First-principles data

| crystal | case | method | remark | log10 of the equilibrium fractional coverage by the intact molecule, ignoring reactions (250 °C) |
|---|---|---|---|---|
| clean (110) surface of molybdenum | Mo(CO)6 adsorbed on a full inhibitor layer of bis(dimethylamino)dimethylsilane (bound by SiMe2(NMe2)2 → SiC6H17N2* + ½ H2; 2.0 per nm²), 1.54 nm² periodic slab, gas held at 10 Pa | transition-state theory on r2SCAN+rVV10 | not checked against measurements; with estimated vibrations | -8.4 |
| amorphous Al2O3 with 7.2 OH per nm² | tricarbonyl(cycloheptatriene)molybdenum adsorbed on a full inhibitor layer of acetylacetone (enol) (bound by Hacac + OH* → C5H7O2* + H2O; 3.6 per nm²), 1.11 nm² cell, gas at 10 Pa | transition-state theory on ωB97M-V//r2SCAN+rVV10 | not checked against measurements; one patch of a glass that a learned potential made; the slab has a lower form; with estimated vibrations | -7.4 |
| clean (0001) surface of ruthenium | MoF6 adsorbed, 1.01 nm² periodic slab, gas held at 10 Pa | transition-state theory on optB88-vdW//r2SCAN+rVV10 | not checked against measurements | 0.0 |
| amorphous HfO2 with 6.7 OH per nm² | bis(cyclopentadienyl)dimethylhafnium adsorbed on a full inhibitor layer of bis(dimethylamino)dimethylsilane (bound by SiMe2(NMe2)2 + H* → SiC4H12N* + C2H7N; 1.7 per nm²), 1.19 nm² cell, gas at 10 Pa | transition-state theory on rev-vdW-DF2//r2SCAN+rVV10 | not checked against measurements; one patch of a glass that a learned potential made; with estimated vibrations | -9.7 |